{"formula": "molybdenum tribromide", "sg": "Fddd, orthorhombic", "case": "transition: Néel", "xc": "r2SCAN+U+rVV10 fit to orders", "Néel temperature in the mean-field approximation from a fit to the energies of magnetic configurations [K]": 42, "Curie–Weiss temperature ΘCW from exchange parameters fitted to magnetic orderings [K]": -1, "magnon bandwidth W from a fit to the energies of magnetic configurations [meV]": 10, "spin-wave velocity vsw from exchange constants fitted to different magnetic orders [km/s]": 1.9}
{"formula": "Cu₃WO₆", "sg": "Pa3̄, cubic", "case": "transition: Néel", "xc": "r2SCAN+U fit to orders", "Néel temperature in the mean-field approximation from a fit to the energies of magnetic configurations [K]": 70, "Curie–Weiss temperature ΘCW from exchange parameters fitted to magnetic orderings [K]": -65, "magnon bandwidth W from a fit to the energies of magnetic configurations [meV]": 39, "spin-wave velocity vsw from exchange constants fitted to different magnetic orders [km/s]": 4.5}
{"formula": "Mo2O3", "sg": "R-3c", "case": "transition: Néel", "xc": "r2SCAN+U fit to orders", "Néel temperature in the mean-field approximation from a fit to the energies of magnetic configurations [K]": 1216, "Curie–Weiss temperature ΘCW from exchange parameters fitted to magnetic orderings [K]": -1286, "magnon bandwidth W from a fit to the energies of magnetic configurations [meV]": 206, "spin-wave velocity vsw from exchange constants fitted to different magnetic orders [km/s]": 56.3}
{"formula": "VMoO₃", "sg": "R3c, rhombohedral", "case": "transition: Néel", "xc": "r2SCAN+U fit to orders", "Néel temperature in the mean-field approximation from a fit to the energies of magnetic configurations [K]": 545, "Curie–Weiss temperature ΘCW from exchange parameters fitted to magnetic orderings [K]": -513, "magnon bandwidth W from a fit to the energies of magnetic configurations [meV]": 122, "spin-wave velocity vsw from exchange constants fitted to different magnetic orders [km/s]": 32.2}